Simulation summary

gas-phase reaction GeH3Cl → GeH2Cl + H by a collision-limit estimate on ωB97M-V//PBE0-D3(BJ) (remark: not checked against measurements) -> maximum possible log10 k∞ at 200 °C, k∞ in s⁻¹ -20.7, maximum possible log10 k∞ at 300 °C, k∞ in s⁻¹ -14.0, maximum possible log10 k∞ at 400 °C, k∞ in s⁻¹ -9.4
AlN in P6$_{3}$mc, nitrogen recoil atom, wurtzite, coordinated by 4 Al, 192-atom supercell at 0 K, recoil direction about 3° from [10$\bar{1}$0] and 59° from the direction to a bonded neighbor, impact parameter 0.5 Å with the Al atom 3.6 Å ahead, single trajectory at a recoil energy of 15.7 eV by PBEsol on r2SCAN geometries (remark: not checked against measurements) -> maximum potential energy along the trajectory relative to the perfect crystal 12.57 eV
a free-standing (101) film of 8 cation layers cut from polar orthorhombic (Pca21) Hf0.5Zr0.5O2, polar axis c, Hf and Zr in alternate planes, with 1 × (O replaced by 2 F) on each face per 37 Å² cell by HSE06 on r2SCAN+rVV10 geometries (remark: not checked against measurements; it may have no barrier to the lower form; only metastable; the k-mesh can miss a band edge) -> E$_{ea}$ relative to the bulk conduction-band edge (positively polarised face) 2.61 eV, electron affinity of the P− face measured from the bulk E$_{C}$ 4.60 eV
the aqueous equilibrium [Sr(NH3)(H2O)8]²⁺ ⇌ [Sr(NH3)(OH)(H2O)5]⁺ + 2 H2O + H⁺ by PBE0-D3(BJ)/SMD//B3LYP-D4 with 12 explicit outer waters (remark: the same calculation in ωB97M-V/SMD missed its lab check; the method's mean absolute error on like measurements is 2.2 log units) -> pK_a at 25 °C 9.7